AcLa2Po3 [Immm]; r²SCAN, for the best-conducting or the mean polarisation (remark: above a zero of ε1 at 1.94 eV that is too damped to count); energy of the lowest plasmon for the best-conducting or the mean polarisation 10.18 eV
Hf4C3 [C2/m], wavelength: 3000, thickness: 10; r²SCAN, for the best-conducting or the mean polarisation (remark: above a zero of ε1 at 1.08 eV that is too damped to count); energy of the lowest plasmon for the best-conducting or the mean polarisation 17.18 eV
AlCaN [P4/nmm]; r²SCAN, for the best-conducting or the mean polarisation (remark: above a zero of ε1 at 2.17 eV that is too damped to count); energy of the lowest plasmon for the best-conducting or the mean polarisation 13.10 eV
SnCu7S8 [F-43m]; r²SCAN, for the best-conducting or the mean polarisation; energy of the lowest plasmon for the best-conducting or the mean polarisation 2.01 eV
WNaN2 [R-3m]; r²SCAN, for the best-conducting or the mean polarisation (remark: above a zero of ε1 at 1.78 eV that is too damped to count); energy of the lowest plasmon for the best-conducting or the mean polarisation 13.06 eV
Ti3CaN4 [R-3m]; r²SCAN, for the best-conducting or the mean polarisation; energy of the lowest plasmon for the best-conducting or the mean polarisation 1.86 eV
Al33Ga2Au5Ag5N35 [P3m1], wavelength: 555, thickness: 200; r²SCAN, for the best-conducting or the mean polarisation (remark: above a zero of ε1 at 1.86 eV that is too damped to count); energy of the lowest plasmon for the best-conducting or the mean polarisation 20.36 eV
CaNa3Si8 [P-3m1]; r²SCAN, for the best-conducting or the mean polarisation; energy of the lowest plasmon for the best-conducting or the mean polarisation 1.12 eV
BiSr3F4 [P4/mmm]; r²SCAN, for the best-conducting or the mean polarisation; energy of the lowest plasmon for the best-conducting or the mean polarisation 2.37 eV
Sc17CO6N10 [C2/m]; r²SCAN, for the best-conducting or the mean polarisation; energy of the lowest plasmon for the best-conducting or the mean polarisation 1.93 eV
PbZrDy [P4/nmm]; r²SCAN, for the best-conducting or the mean polarisation (remark: above a zero of ε1 at 1.07 eV that is too damped to count); energy of the lowest plasmon for the best-conducting or the mean polarisation 14.47 eV
AlSi7C8 [F-43m]; r²SCAN, for the best-conducting or the mean polarisation; energy of the lowest plasmon for the best-conducting or the mean polarisation 1.43 eV
AgPtAl2O4 [P2/m]; r²SCAN, for the best-conducting or the mean polarisation (remark: above a zero of ε1 at 0.52 eV that is too damped to count); energy of the lowest plasmon for the best-conducting or the mean polarisation 22.83 eV
ThNd7B48 [Pm-3m]; r²SCAN, for the best-conducting or the mean polarisation; energy of the lowest plasmon for the best-conducting or the mean polarisation 1.99 eV
Zn14Ta13S15 [P-4m2], wavelength: 555, thickness: 200; r²SCAN, for the best-conducting or the mean polarisation (remark: above a zero of ε1 at 1.26 eV that is too damped to count); energy of the lowest plasmon for the best-conducting or the mean polarisation 19.40 eV
Al14Zn3Ta2Si [R-3m]; r²SCAN, for the best-conducting or the mean polarisation; energy of the lowest plasmon for the best-conducting or the mean polarisation 16.65 eV
AuCs2 [Pbcn], wavelength: 1550, thickness: 10; r²SCAN, for the best-conducting or the mean polarisation (remark: above a zero of ε1 at 1.08 eV that is too damped to count); energy of the lowest plasmon for the best-conducting or the mean polarisation 2.14 eV
Ba3RbO2 [P2_1/m]; r²SCAN, for the best-conducting or the mean polarisation; energy of the lowest plasmon for the best-conducting or the mean polarisation 2.07 eV
Li8Cu3AlSi4 [P-43m]; r²SCAN, for the best-conducting or the mean polarisation; energy of the lowest plasmon for the best-conducting or the mean polarisation 1.67 eV
Li2H [Pbcn]; r²SCAN+rVV10, for the best-conducting or the mean polarisation; energy of the lowest plasmon for the best-conducting or the mean polarisation 2.34 eV
Sn2NaAs2 [R-3m], wavelength: 633, thickness: 10; r²SCAN+rVV10, for the best-conducting or the mean polarisation; energy of the lowest plasmon for the best-conducting or the mean polarisation 0.64 eV; photon energy at which transitions between bands give an ε2 of 1 for the best-conducting or the mean polarisation 0.82 eV
Mg4ZnTi15N20 [P4/m]; r²SCAN, for the best-conducting or the mean polarisation; energy of the lowest plasmon for the best-conducting or the mean polarisation 1.83 eV
Cu8La3Ca5O16 [P4/mmm]; r²SCAN, for the best-conducting or the mean polarisation; energy of the lowest plasmon for the best-conducting or the mean polarisation 1.88 eV
C8H8Br [C222]; r²SCAN, for the best-conducting or the mean polarisation; energy of the lowest plasmon for the best-conducting or the mean polarisation 4.12 eV
Cu4Mg4LiGe4 [Pmm2]; r²SCAN+rVV10, for the best-conducting or the mean polarisation; energy of the lowest plasmon for the best-conducting or the mean polarisation 1.82 eV
Pt3Mg3Ge4 [Im-3m]; r²SCAN, for the best-conducting or the mean polarisation (remark: above a zero of ε1 at 0.54 eV that is too damped to count); energy of the lowest plasmon for the best-conducting or the mean polarisation 16.75 eV
Sr3SbO [Pm-3m]; r²SCAN+rVV10, for the best-conducting or the mean polarisation; energy of the lowest plasmon for the best-conducting or the mean polarisation 1.93 eV
Bi5NiSrLi3 [P2_1/m]; r²SCAN, for the best-conducting or the mean polarisation; energy of the lowest plasmon for the best-conducting or the mean polarisation 12.90 eV
Mg13GeO12 [R-3m]; r²SCAN, for the best-conducting or the mean polarisation; energy of the lowest plasmon for the best-conducting or the mean polarisation 1.68 eV
Ca3Hf5N8 [R-3m]; r²SCAN, for the best-conducting or the mean polarisation; energy of the lowest plasmon for the best-conducting or the mean polarisation 1.87 eV
K12WO6 [P-3]; r²SCAN, for the best-conducting or the mean polarisation; energy of the lowest plasmon for the best-conducting or the mean polarisation 2.31 eV
Al2Zn15Na2 [R-3m], wavelength: 633, thickness: 10; PBEsol, for the best-conducting or the mean polarisation; energy of the lowest plasmon for the best-conducting or the mean polarisation 11.70 eV